Relaxed structures from a DFT study of these cases:
- the reaction Ga(dmae)2* + F* + Hdmae(g) → Ga(dmae)3* + HF(g) (dmae = 2-dimethylaminoethoxide) at a top Ga atom (originally bonded to 3 F and 2 O) on fluorinated β-Ga2O3(010), with 11.6 F per nm²
- the reaction Ga(dmae)3* → Ga vacancy + Ga(dmae)3(g) (dmae = 2-dimethylaminoethoxide) at a top Ga atom (originally bonded to 3 F and 2 O) on fluorinated β-Ga2O3(010), with 11.6 F per nm²
- the reaction Ga* + 3 F* → Ga vacancy + GaF3(g) at a top Ga atom (originally bonded to 3 F and 2 O) on fluorinated β-Ga2O3(010), with 11.6 F per nm²
- the reaction Ga* + 3 F* + 3 Hdmae(g) → Ga vacancy + Ga(dmae)3(g) + 3 HF(g) (dmae = 2-dimethylaminoethoxide) at a top Ga atom (originally bonded to 3 F and 2 O) on fluorinated β-Ga2O3(010), with 11.6 F per nm²
- the vacancy left by removing a top Ga atom (originally bonded to 3 F and 2 O) and 3 F on fluorinated β-Ga2O3(010), with 11.6 F per nm²
- a top Ga atom (originally bonded to 3 F and 2 O) carrying 2 dmae (the surface has 2 F fewer; dmae = 2-dimethylaminoethoxide) on fluorinated β-Ga2O3(010), with 11.6 F per nm²
- a top Ga atom (originally bonded to 3 F and 2 O) carrying 3 dmae (the surface has 3 F fewer; dmae = 2-dimethylaminoethoxide) on fluorinated β-Ga2O3(010), with 11.6 F per nm²

They can include metastable forms and reference structures, such as a clean host or a free molecule. Learned potentials proposed many of the starting structures, and made any amorphous part.

A slab (C12F29Ga48H30N3O59), relaxed in r2SCAN+rVV10 with the first 48 atoms held:
181
Lattice="11.595 0 0 -2.9132 11.8541 0 0 0 30" pbc="T T F"
F 0.421 1.846 6.002
F 6.207 1.847 6.006
F 2.45 10.017 6.001
F 8.243 10.016 6
F 1.438 5.93 6.186
F 7.235 5.929 6.186
F 4.337 5.929 6.371
F 10.134 5.93 6.371
Ga 0.072 5.023 7.224
Ga 5.868 5.022 7.224
Ga 2.802 6.839 7.224
Ga 8.6 6.838 7.224
F 1.545 0.019 7.572
F 7.342 0.02 7.572
Ga 1.18 1.976 7.566
Ga 6.975 1.976 7.567
O 1.456 3.825 7.609
F 4.438 3.794 7.647
O 7.253 3.825 7.608
F 10.237 3.793 7.646
O 1.418 8.035 7.608
O 7.216 8.034 7.609
F -1.565 8.067 7.646
F 4.232 8.066 7.645
Ga 1.692 9.885 7.566
Ga 7.489 9.884 7.566
F 1.327 11.842 7.574
F 7.126 11.844 7.573
O 0.003 5.939 8.832
O 2.871 5.923 8.832
O 5.801 5.938 8.832
O 8.669 5.922 8.832
O 2.711 2.022 8.922
O 8.508 2.022 8.923
Ga 2.882 4.02 8.894
Ga 8.68 4.019 8.893
Ga -0.009 7.841 8.893
Ga 5.79 7.84 8.894
O 0.161 9.838 8.921
O 5.959 9.839 8.92
Ga 4.268 1.071 9.055
Ga 10.066 1.071 9.054
O 0.104 1.823 9.086
O 5.9 1.823 9.087
O 2.77 10.037 9.085
O 8.567 10.038 9.085
Ga -1.396 10.79 9.053
Ga 4.402 10.79 9.053
Ga -0.036 4.834 10.298
Ga 5.75 4.848 10.324
Ga 2.905 7.004 10.33
Ga 8.716 7.031 10.302
O 4.142 3.977 10.401
O 9.949 3.962 10.368
O -1.283 7.925 10.368
O 4.512 7.884 10.379
Ga 1.37 1.845 10.545
Ga 7.146 1.835 10.54
O 1.535 3.845 10.464
O 7.33 3.851 10.455
O 1.346 8.031 10.478
O 7.131 8.01 10.47
O 10.057 0.04 10.564
O 4.261 0.068 10.596
Ga 1.548 10.021 10.58
Ga 7.341 9.992 10.574
O -1.4 11.779 10.612
O 4.418 11.775 10.607
O 0.045 5.902 11.81
O 8.619 6.017 11.841
Ga 2.969 4.067 11.949
Ga 8.744 4.092 11.862
O 5.842 5.85 11.881
O 2.807 5.99 11.875
Ga -0.098 7.816 11.875
Ga 5.688 7.769 11.885
O 5.991 1.935 12.037
O 0.174 1.951 12.045
O 2.798 2.071 11.966
O 8.595 2.07 11.963
O 0.099 9.796 12.023
O 5.891 9.757 12.015
Ga 10.168 1.076 12.076
O 8.503 9.893 12.1
O 2.699 9.951 12.118
Ga 4.375 1.075 12.162
Ga -1.488 10.786 12.197
Ga 4.331 10.782 12.189
O 9.995 4.136 13.317
Ga 0.052 4.819 13.284
Ga 5.819 4.779 13.392
Ga 2.84 6.963 13.418
Ga 8.647 7.012 13.368
O 4.462 7.744 13.385
O -1.329 7.799 13.386
Ga 7.289 1.845 13.506
Ga 1.428 1.888 13.512
O 1.608 3.932 13.467
O 7.443 3.949 13.458
O 4.148 4.143 13.488
O 7.087 7.944 13.534
O 1.315 7.969 13.535
O 10.114 0.018 13.574
Ga 1.44 10.05 13.608
Ga 7.234 9.967 13.591
O 4.345 0.086 13.714
O -1.473 11.835 13.714
O 4.411 11.802 13.723
F 5.777 2.23 14.559
F -0.167 2.325 14.694
F 0.054 5.929 14.735
O 2.755 2.094 14.785
O 8.632 2.164 14.845
Ga 8.913 4.001 14.816
Ga -0.139 7.926 14.81
Ga 5.605 7.861 14.834
F 5.981 5.886 14.855
F 8.651 5.977 14.898
F 2.958 9.749 14.868
O 5.849 9.706 14.946
O 0.026 9.779 14.907
F 8.745 9.789 14.859
F 2.884 5.939 14.963
Ga 10.061 1.024 15.111
Ga 3.069 3.895 15.079
Ga 4.311 1.151 15.325
Ga 4.438 10.909 15.435
Ga -1.348 11 15.435
F -0.051 0.292 15.985
O 5.864 0.25 16.167
F 8.911 0.089 16.278
O 4.428 3.138 16.308
O 2.999 0.167 16.444
F 9.609 4.128 16.445
F 4.934 7.458 16.436
F -0.252 7.608 16.553
H 0.208 5.102 16.726
H 1.535 6.271 16.874
H 0.571 2.865 16.974
N 2.126 4.261 17.003
H 7.104 1.633 17.07
H -1.983 8.307 17.144
H 2.163 2.152 17.211
C 1.138 5.33 17.23
H 8.107 9.255 17.163
H 2.287 9.843 17.167
C 6.361 0.876 17.339
H 3.401 8.486 17.321
H 3.714 5.562 17.384
C 1.529 2.994 17.473
H 0.091 9.425 17.49
N -1.759 10.378 17.517
N 4.295 10.369 17.544
C 9.078 9.114 17.631
C 4.364 3.527 17.651
H 5.642 8.762 17.733
C 3.137 9.461 17.719
C 3.333 4.62 17.79
C 0.347 11.559 17.756
H 5.553 1.375 17.871
H 1.414 11.398 17.897
H 5.338 3.893 18.005
C -0.378 10.251 18.02
H 6.342 10.38 17.97
H 8.085 11.416 18.068
H 0.869 0.514 18.213
C 5.485 9.745 18.16
H 4.079 2.679 18.292
H 0.944 5.407 18.307
C 4.065 11.661 18.253
C -2.465 11.378 18.351
H 2.948 0.472 18.479
H 7.94 0.164 18.617
H 1.369 3.046 18.558
H 8.943 8.864 18.691
H 3.051 4.775 18.839
H 2.892 9.374 18.785
H -0.382 10.028 19.096
H 3.431 11.458 19.122
H 5.327 9.653 19.242
H -2.375 11.079 19.403

A slab (C12F29Ga48H30N3O59), relaxed in r2SCAN+rVV10 with the first 48 atoms held:
181
Lattice="11.595 0 0 -2.9132 11.8541 0 0 0 30" pbc="T T F"
F 0.421 1.846 6.002
F 6.207 1.847 6.006
F 2.45 10.017 6.001
F 8.243 10.016 6
F 1.438 5.93 6.186
F 7.235 5.929 6.186
F 4.337 5.929 6.371
F 10.134 5.93 6.371
Ga 0.072 5.023 7.224
Ga 5.868 5.022 7.224
Ga 2.802 6.839 7.224
Ga 8.6 6.838 7.224
F 1.545 0.019 7.572
F 7.342 0.02 7.572
Ga 1.18 1.976 7.566
Ga 6.975 1.976 7.567
O 1.456 3.825 7.609
F 4.438 3.794 7.647
O 7.253 3.825 7.608
F 10.237 3.793 7.646
O 1.418 8.035 7.608
O 7.216 8.034 7.609
F -1.565 8.067 7.646
F 4.232 8.066 7.645
Ga 1.692 9.885 7.566
Ga 7.489 9.884 7.566
F 1.327 11.842 7.574
F 7.126 11.844 7.573
O 0.003 5.939 8.832
O 2.871 5.923 8.832
O 5.801 5.938 8.832
O 8.669 5.922 8.832
O 2.711 2.022 8.922
O 8.508 2.022 8.923
Ga 2.882 4.02 8.894
Ga 8.68 4.019 8.893
Ga -0.009 7.841 8.893
Ga 5.79 7.84 8.894
O 0.161 9.838 8.921
O 5.959 9.839 8.92
Ga 4.268 1.071 9.055
Ga 10.066 1.071 9.054
O 0.104 1.823 9.086
O 5.9 1.823 9.087
O 2.77 10.037 9.085
O 8.567 10.038 9.085
Ga -1.396 10.79 9.053
Ga 4.402 10.79 9.053
Ga -0.043 4.835 10.304
Ga 5.755 4.842 10.309
Ga 2.91 7.024 10.307
Ga 8.714 7.023 10.309
O 4.151 3.96 10.384
O 9.948 3.954 10.375
O -1.285 7.917 10.359
O 4.516 7.9 10.369
O 1.53 3.84 10.464
O 7.32 3.833 10.461
O 1.344 8.034 10.463
O 7.136 8.018 10.472
O 4.268 0.063 10.588
O 10.055 0.05 10.571
Ga 1.347 1.837 10.56
Ga 7.134 1.834 10.58
Ga 1.554 10.016 10.578
Ga 7.343 10.005 10.576
O -1.391 11.778 10.612
O 4.392 11.777 10.625
O 0.054 5.898 11.814
O 5.845 5.863 11.847
O 2.809 6.004 11.842
O 8.61 5.989 11.835
Ga 2.959 4.077 11.891
Ga 8.745 4.062 11.878
Ga -0.096 7.813 11.858
Ga 5.697 7.789 11.874
O 2.784 2.069 11.976
O 8.574 2.062 11.977
O 0.1 9.796 12.018
O 5.891 9.78 12.016
Ga 4.348 1.07 12.135
Ga 10.148 1.078 12.099
O 0.185 1.908 12.085
O 5.96 1.945 12.122
O 2.719 9.913 12.107
O 8.509 9.901 12.098
Ga -1.485 10.789 12.198
Ga 4.328 10.8 12.228
O 10.014 4.143 13.344
Ga 5.822 4.781 13.337
Ga 0.041 4.886 13.33
O -1.338 7.764 13.329
O 1.576 3.933 13.433
O 7.434 3.925 13.449
O 4.132 4.191 13.425
Ga 2.851 7.03 13.355
Ga 8.635 6.994 13.36
O 4.488 7.765 13.37
O 1.274 7.942 13.487
O 7.091 7.948 13.516
O 4.347 0.018 13.648
O 10.108 0 13.585
Ga 1.453 1.841 13.566
Ga 7.207 1.869 13.625
Ga 1.456 9.965 13.591
Ga 7.24 9.962 13.591
O -1.427 11.795 13.751
O 4.342 11.809 13.788
F -0.092 2.233 14.753
O 2.898 2.176 14.768
O 8.696 2.154 14.8
Ga 8.933 3.995 14.836
F 0.164 5.929 14.837
F 5.96 5.869 14.801
Ga -0.23 7.874 14.808
Ga 5.633 7.862 14.83
F 2.985 9.662 14.831
F 8.785 9.729 14.844
O 5.758 2.36 14.939
Ga 2.886 4.039 14.86
F 8.6 5.94 14.863
F 2.895 6.048 14.899
O 5.852 9.711 14.94
O 0.11 9.697 14.955
Ga 10.059 0.972 15.147
Ga 4.291 0.997 15.222
Ga -1.306 10.861 15.451
Ga 4.415 10.86 15.494
H 6.909 3.784 15.886
F 11.452 0.147 16.041
C 6.257 2.945 16.147
O 5.722 0.099 16.214
F 8.802 0.102 16.292
F -1.167 7.556 16.275
O 2.911 0.164 16.362
F 9.445 4.118 16.518
F 2.296 4.195 16.519
H 4.742 4.425 16.459
F 5.185 7.433 16.49
H 6.859 2.233 16.717
H 4.287 2.812 17.024
C 5.127 3.519 16.972
H 1.781 1.741 17.104
H 2.316 9.467 17.123
H 7.959 10.179 17.285
H 3.547 8.221 17.361
H 8.866 8.66 17.415
C 2.306 0.849 17.457
N -1.572 10.398 17.531
C 5.553 0.157 17.623
N 4.249 10.193 17.569
H -0.412 8.642 17.69
H 5.902 8.881 17.681
C 3.178 9.178 17.717
H 6.417 5.7 17.846
C 8.767 9.673 17.799
H 7.539 4.318 17.944
H 0.478 10.165 17.907
H 1.748 11.453 17.907
H 5.431 1.188 17.976
H 0.32 0.277 18.144
H 3.089 1.171 18.15
C -0.445 9.637 18.116
H 7.609 0.271 18.213
C 5.487 9.722 18.222
H 6.19 10.548 18.249
C -1.583 11.74 18.181
N 5.516 3.826 18.334
C 3.859 11.431 18.276
C 6.643 4.761 18.377
H 4.044 5.342 18.618
H 2.896 9.096 18.774
H 8.575 9.643 18.878
H 3.53 3.694 18.999
C 4.375 4.383 19.049
H 5.253 9.415 19.248
H -0.59 9.571 19.2
H -1.3 11.611 19.23
H 3.662 11.208 19.332
H 6.857 4.995 19.421
H 4.649 4.54 20.094

A molecule (C12GaH30N3O3), relaxed in r2SCAN+rVV10:
49
C12GaH30N3O3
Ga 0.085 -0.519 -0.875
O -0.836 -1.482 -2.16
C -0.303 -2.714 -2.534
C 0.829 -3.135 -1.597
N 1.669 -1.961 -1.312
C 2.42 -1.525 -2.496
C 2.585 -2.207 -0.199
H -1.075 -3.496 -2.505
H 0.067 -2.678 -3.572
H 0.409 -3.454 -0.64
H 1.424 -3.957 -2.019
H 1.729 -1.267 -3.296
H 2.991 -0.637 -2.237
H 3.093 -2.321 -2.841
H 2.015 -2.54 0.666
H 3.326 -2.974 -0.46
H 3.1 -1.279 0.049
O 1.358 0.83 -0.934
C 0.859 2.134 -1.003
C -0.596 2.193 -0.536
N -1.34 1.073 -1.139
C -2.589 0.803 -0.417
C -1.613 1.311 -2.562
H 0.945 2.53 -2.028
H 1.447 2.804 -0.36
H -1.065 3.155 -0.788
H -0.645 2.042 0.544
H -3.054 -0.086 -0.843
H -2.352 0.619 0.629
H -3.278 1.653 -0.503
H -2.114 0.44 -2.975
H -2.237 2.206 -2.685
H -0.677 1.453 -3.1
O -0.345 -1.082 0.813
C 0.416 -0.771 1.945
C -0.427 -0.123 3.034
N -0.795 1.263 2.763
C -1.906 1.68 3.596
C 0.333 2.158 2.947
H 0.833 -1.693 2.385
H 1.277 -0.128 1.705
H 0.103 -0.202 4.005
H -1.348 -0.707 3.117
H -1.667 1.64 4.675
H -2.767 1.035 3.415
H -2.186 2.707 3.352
H 0.037 3.18 2.699
H 0.706 2.151 3.988
H 1.155 1.876 2.288

A molecule (C12GaH30N3O3), relaxed in r2SCAN+rVV10:
49
C12GaH30N3O3
Ga 0.542 0.379 0.626
O 1.882 1.3 1.509
C 2.508 0.652 2.572
C 2.058 -0.805 2.684
N 0.607 -0.871 2.448
C 0.151 -2.25 2.289
C -0.148 -0.215 3.522
H 3.6 0.659 2.444
H 2.301 1.177 3.518
H 2.322 -1.237 3.66
H 2.528 -1.394 1.893
H 0.29 -2.823 3.216
H 0.715 -2.727 1.491
H -0.908 -2.249 2.031
H -1.209 -0.274 3.289
H 0.054 -0.698 4.488
H 0.13 0.835 3.579
O -1.293 0.519 0.85
C -1.873 1.642 0.255
C -1.125 2.022 -1.019
N 0.322 2.071 -0.729
C 0.685 3.34 -0.081
C 1.116 1.889 -1.949
H -2.918 1.433 -0.012
H -1.894 2.495 0.955
H -1.267 1.227 -1.752
H -1.471 2.979 -1.433
H 0.116 3.463 0.838
H 1.739 3.32 0.179
H 0.471 4.179 -0.756
H 0.848 0.938 -2.404
H 0.935 2.71 -2.654
H 2.173 1.863 -1.684
O 1.323 -0.81 -0.52
C 0.861 -1.968 -1.138
C -0.645 -2.065 -1.328
N -1.202 -1.088 -2.253
C -0.847 -1.371 -3.631
C -2.644 -1.018 -2.104
H 1.362 -2.066 -2.114
H 1.161 -2.867 -0.57
H -0.895 -3.098 -1.648
H -1.125 -1.899 -0.359
H 0.235 -1.373 -3.756
H -1.261 -0.597 -4.281
H -1.235 -2.349 -3.971
H -3.05 -0.245 -2.761
H -2.886 -0.765 -1.071
H -3.141 -1.972 -2.358
